DFT results

compound	space group	system	method	remark	result
TiAl3-type VPt$_3$	-	Cu atom occupying a vanadium lattice site, 1 out of 8	r2SCAN	doubtful	a 3.863 Å; c 7.876 Å; ⟨d⟩ from the doped site to its 12 NNs 2.770 Å; atomic volume change ΔΩ/Ω$_0$ -0.194 %
YRe4Si2	P42/mnm	(001) surface, 6.2 Å film	r2SCAN	-	electronic density of states near the Fermi level (within about 0.2 eV) 0.679 states/eV per atom
trigonal HfZrCS	No. 164	neutral C self-interstitial, 32-atom cell, μ$_i$ = μ$_i$(pure element)	r2SCAN+D3(BJ)+SOC	-	formation enthalpy 3.0 eV
Nb$_3$Se$_2$	-	2D sheet	mBEEF	-	workfunction 4.3 eV